Simulation summary

1. Al3RuTa2 [P6_3/mmc, no. 194]: r2SCAN phonon-limited resistivity at 300 K 60 μΩ cm
2. AgMgTe2 [Amm2, no. 38]: r2SCAN phonon-limited resistivity at 300 K 46 μΩ cm